With PBEsol ΔSCF on r2SCAN+rVV10 geometries, we obtain for a surface Zn atom (bonded to 3 O, and to Cl of the adsorbate; level with the adsorbate-free surface's top heavy atom) beside reacted BCl3 (split into BCl2 (on O and Zn) and Cl (on Zn)) on clean wurtzite ZnO(10-10) (adsorption density 0.75 nm⁻²) (remark: its lab check passed, but had no case like this; its calibration, in a metal, may not carry over; other products may be lower) a Zn 2p3/2 core ionization energy (relative to the vacuum level of the surface with no adsorbate, calibrated using one experimental peak) of 1026.32 eV.